[rev-vdW-DF2] atomic O adsorbed on Ir(111) precovered with 1.2 (MeCp) per nm², 1.61 nm² cell: shortest bond from adsorbate O to surface Ir = 2.05 Å